SrPdGeN (P4/nmm)
functional: r2SCAN meta-GGA
SC gap: 0.037 meV
London length λL: 68 nm
coherence length: 2400 nm
phonon-enhanced Sommerfeld coefficient: 3.0 mJ/(K² mol of formula units)
density of states at the Fermi level for both spins: 0.23 per eV per atom
plasma frequency: 3.4 eV